HSE06-D3(BJ)//r2SCAN+rVV10 gives the reaction O-AlEt(OH)* + H2O → O-Al(OH)2* + C2H6 (co-reactant's ligand exchange; following O-H* + AlEt3 → O-AlEt2* + C2H6 and then O-AlEt2* + H2O → O-AlEt(OH)* + C2H6; the grafted Al is bonded to one O and one OH of the surface) on (101) face of α-cristobalite (SiO₂) bearing 4.9 single silanols (≡Si–OH) per square nanometre (in-plane supercell area of 1.63 nm²) a slab ε_LUMO referenced to the vacuum level (after the step, any evolved gas removed) of -1.29 eV.